First-principles data

## hexagonal BaTl2 [P63/mmc, no. 194]
r²SCAN+D3(BJ) results
remark: doubtful
D(E) averaged from about 0.2 eV below to about 0.2 eV above EF: 0.145 states/eV per atom

## CdMgS2 [R3m], +1.5% biaxial strain in the (0001) plane
PBE+D4 results
atomic volume: 24 Å^3/atom

## HfTiSiGe [Pm]
r2SCAN meta-GGA results
atomic volume: 16 Å^3/atom

## Pt3NiGeSi3 [Pm]
DFT-LDA results
remark: doubtful: it includes the strain energy of another functional's geometry
E_form: -0.6 eV per atom

## tetragonal ordered Sn0.25Ge0.75 [I-42d, no. 122]
WC results
remark: doubtful: it includes the strain energy of another functional's geometry
ΔE relative to the P-4m2 configuration: -16.29 meV/atom

## monoclinic SnGe2N4 [Pm, no. 6], -1.5% strain applied along the [100] axis
DFT (PBE) results
effective mass of electrons: 0.18 mₑ

## rhombohedral TiCuW2 [R3m, no. 160]
DFT (PBEsol) results
atomic volume: 15 Å^3/atom

## monoclinic ordered W0.125Mo0.875 [P2/m, no. 10], (100) plane strained biaxially by +1.2%
DFT-LDA results
a: 2.672 Å
lattice constant b: 8.932 Å
c-axis length: 5.237 Å
density: 11.55 g/cc
average nearest-neighbor distance ⟨dNN⟩: 2.672 Å
shortest W–neighbor distance in the first coordination shell: 2.672 Å

## monoclinic ordered In0.5Ga0.375Al0.125N [Pm, no. 6]
DFT (PBE) results
computed direct band gap: 0.529 eV

## tetragonal ordered Hf0.5Zr0.5O2 [P-4m2, no. 115]
CHGNet 0.3.0 (machine-learned potential) results
remark: without LO-TO splitting
top zone-centre optical mode: 588 1/cm

## trigonal Ga3Al3NSb5 [P3m1, no. 156]
DFT-LDA results
density: 4.968 g/cc
average nearest-neighbor distance ⟨dNN⟩: 2.451 Å
a: 4.162 Å
c-axis length: 20.34 Å
N-site bond length averaged over the 4 nearest neighbours: 2.287 Å

## tetragonal PdPb2 [I4/mcm, no. 140], -1.5% strain applied along the [001] axis
DFT (PBEsol) results
D(E) averaged from about 0.2 eV below to about 0.2 eV above EF: 0.504 states/eV per atom

## monoclinic CdHg2S3 [Cm, no. 8]
PET-OMAD-S (machine-learned potential) results
Hill-averaged shear modulus GH: 14.97 GPa
modulus of elasticity (Hill average): 41.42 GPa

## La2SSe2 [P-6m2]
GW (G0W0 from PBE) results
computed direct band gap: 2.467 eV

## monoclinic ordered Ge0.5SiSn0.5C [Cm, no. 8]
rSCAN results
D(E) averaged from about 0.2 eV below to about 0.2 eV above EF: 0.055 states/eV per atom

## tetragonal Ca3PVO7 [I4mm, no. 107]
PET-OMat-S (machine-learned potential) results
atomic volume: 12 Å^3/atom